C4 Nb4 Ta1 (I4/m, No. 87)
functional: DFT-r2SCAN
field gradient Vzz (Ta): 37.8 ×10²¹ V/m²
field gradient's asymmetry (Ta): 0.00
quadrupole coupling size (Ta): 2900 MHz
highest NQR line (Ta): 621 MHz
field gradient Vzz (Nb): -3.59 ×10²¹ V/m²
field gradient's asymmetry (Nb): 0.64

Au7 Pt5 Sr1 (Imm2, No. 44)
functional: DFT-r2SCAN
formation energy: -0.24 eV/atom

PbSc3(BO3)4 (R32)
functional: DFT-r2SCAN
nearest neighbours (B–O): 1.37 Å
nearest neighbours (Sc–O): 2.08 Å
nearest neighbours (Pb–O): 2.46 Å

Cu2HgGeSe2S2 (Fmm2)
functional: DFT-r2SCAN
bulk modulus: 69 GPa

Zr4Co2Ga5 (P2/m)
functional: DFT-r2SCAN
nearest neighbours (Co–Co): 2.56 Å
nearest neighbours (Co–Ga): 2.56 Å
nearest neighbours (Zr–Co): 2.60 Å
nearest neighbours (Ga–Ga): 2.65 Å

La4 P2 S1 Te1 (P2/m, No. 10)
functional: r2SCAN+rVV10
volume: 28.6 Å³/atom

Pu1 Se2 (P4/nmm, No. 129)
functional: DFT-r2SCAN
permittivity at 633 nm (ε1): -0.31
permittivity at 633 nm (ε2): 5.0

Fe4 W1 Zr1 (F4̄3m, No. 216)
functional: r2SCAN+SOC
orbital moments (spins along a, Zr): -0.018 μB
orbital moments (spins along a, W): -0.131 μB
orbital moments (spins along a, Fe): 0.052 μB

Er5 Tl3 (I4/mcm, No. 140)
functional: DFT-r2SCAN
absorption of a small sphere in water (400 to 700 nm): 22 μm²/μm³
absorption of a small sphere in water (700 to 1350 nm): 5.2 μm²/μm³

B1 Ba1 Cu2 Se4 (I4̄2m, No. 121)
functional: DFT-r2SCAN
quadrupole coupling size (Cu): 3.64 MHz
highest NQR line (Cu): 1.82 MHz
field gradient Vzz (B): 0.12 ×10²¹ V/m²
field gradient's asymmetry (B): 0.00
quadrupole coupling size (B): 0.122 MHz
highest NQR line (B): 0.061 MHz

Ge1 Hg1 I2 (R3m, No. 160)
functional: r2SCAN+rVV10
hole mass (in the ab plane): 1.6 m_e
hole mass (along c): 0.43 m_e

C₇H₆N₂O₈ (C2, No. 5)
functional: r2SCAN+rVV10
distance to the next valence band: 0.18 eV

C10H14N8O4S2 (P21/c)
functional: r2SCAN+rVV10
distance to the next valence band: 0.00 eV

Ga3 Mn2 Ti3 (P6̄2m, No. 189)
functional: r2SCAN+SOC
spin magnetisation: 0.33 T

La2Ni4SnAs3 (P-4m2)
functional: DFT-r2SCAN
reflectance (450 nm): 41 %
reflectance (550 nm): 45 %
reflectance (633 nm): 47 %
reflectance (650 nm): 47 %

Cu1 Fe1 Ge1 (P4/nmm, No. 129)
functional: DFT-r2SCAN
permittivity at 633 nm (ε1): 0.86
permittivity at 633 nm (ε2): 18

Ni1 O9 P3 (Pbcm, No. 57)
functional: r2SCAN+U
remark: elastically unstable
elastic constant (C11): 77.0 GPa
elastic constant (C12): 25.3 GPa
elastic constant (C13): 18.3 GPa
elastic constant (C22): 98.2 GPa
elastic constant (C23): 33.3 GPa
elastic constant (C33): 156 GPa

Ac5 S12 U2 (C2/m, No. 12)
functional: r2SCAN+rVV10
electrons per atom (filled shells, S 3p): 4.5
band centre from the Fermi level (filled shells, S 3p): -2.63 eV

Ba1 Br6 Cs1 Sc1 (P3̄1c, No. 163)
functional: r2SCAN+rVV10
field gradient Vzz (Cs): 1.48 ×10²¹ V/m²
field gradient's asymmetry (Cs): 0.00
quadrupole coupling size (Cs): 0.122 MHz
highest NQR line (Cs): 0.026 MHz
field gradient Vzz (Ba): 5.91 ×10²¹ V/m²
field gradient's asymmetry (Ba): 0.00

Na2 O8 P2 V1 (P2₁/c, No. 14)
functional: r2SCAN+U
mean Bader basin volume (Na): 8.9 Å³
mean Bader basin volume (V): 7.3 Å³
mean Bader basin volume (P): 2.8 Å³
mean Bader basin volume (O): 15.8 Å³

B1 Hf4 N3 (Pm3̄m, No. 221)
functional: DFT-r2SCAN
wavelength (dip in reflectance): 680 nm
reflectance (dip in reflectance): 48 %

C1 N5 Zr6 (C2/m, No. 12)
functional: DFT-r2SCAN
permittivity at 633 nm (ε1): -11
permittivity at 633 nm (ε2): 1.8

Ni7 Rh2 Y3 (R3̄m, No. 166)
functional: DFT-r2SCAN
magnetisation: 0.19 T
spin polarisation at Fermi level: -44 %

Ge1 O4 Sr2 (Pna2₁, No. 33)
functional: DFT-r2SCAN
bulk modulus: 84 GPa